Calculated properties

The ligand transfer F* + Zn(CH3)2 → CH3* + ZnF(CH3), which hands CH3 to a top In atom (originally bonded to 6 F) on (01-12) facet of InF3 (1.17 nm² supercell) was studied in r²SCAN+rVV10 (remark: the saddle may be that of another motion), where its C-In separation at the saddle point (bond formed in the reaction) equals 2.35 angstrom, its Zn-F separation at the saddle point (bond formed in the reaction) equals 2.25 angstrom, its Zn-C separation at the saddle point (bond broken in the reaction) equals 2.05 angstrom, its r‡(F-In), shorter of two cleaved bonds equals 2.12 angstrom, its F-In distance at the transition state, a bond that the reaction breaks, longer of two equals 2.19 angstrom and its lower-bound estimate of the imaginary harmonic frequency at the transition state equals 43 cm^-1.